Computed values

Crystal	Space group	Method	Enthalpy of mixing ΔH_mix from the I41md end members SnGeO4 and SnSiO4 [meV per atom]
Sn2SiGeO8	Imm2	MACE-MPA-0+D3(BJ) (machine-learned potential)	1.691